Computed values

- Li2AlGaSe4 (space group P-42m): HSE12 computed band-gap energy 2.9 eV
- Y$_3$PSbAs (space group C2/m): BEEF-vdW computed band-gap energy 0.0 eV
- In2SnBr2I2 (space group C2/m): HSEsol computed band-gap energy 1.9 eV
- FrCuO (space group Cmcm): HSE06 computed band-gap energy 2.1 eV
- MgHf$_4$InN$_2$(11-20) surface (space group P-6m2), 8.0 Å thick film: HSE06 computed band-gap energy 0.0 eV
- ordered In$_{0.25}$Al$_{0.5}$Ga$_{0.25}$As$_{0.5}$Sb$_{0.5}$ (space group Cm): r²SCAN computed band-gap energy 0.8 eV
- distorted perovskite calcium hafnium sulfide(100) surface, 10.4 Å thick film: HSEsol computed band-gap energy 2.6 eV
- CuInSTe (space group Cc), (010) surface, 4.1 Å film: HSE03 computed band-gap energy 2.1 eV
- Pd$_3$AsSe(001) surface (space group C2/m), 12.8 Å thick film: HSE03 computed band-gap energy 0.0 eV
- Fe$_2$Co$_2$PtNi (space group P-3m1): HSEsol computed band-gap energy 0.0 eV
- KNaLiAu3P2 (space group R3m): SCAN0 (remark: doubtful) computed band-gap energy 1.3 eV
- ordered In$_{0.2}$Ga$_{0.8}$P$_{0.8}$Sb$_{0.2}$(100) surface (space group Imm2), 7.9 Å thick film: r²SCAN computed band-gap energy 1.4 eV
- ordered HfZr$_5$Al$_{0.5}$Ga$_{0.5}$Sb$_2$ (space group Imm2): HSE06 computed band-gap energy 0.0 eV
- Pd$_3$InSn$_2$(110) surface (space group Cmcm), 12.2 Å thick film: HISS computed band-gap energy 0.0 eV
- GdPt$_2$In (space group P6$_3$/mmc): PBEsol computed band-gap energy 0.0 eV
- Hf3AlN (space group Cmcm): AM05 computed band-gap energy 0.0 eV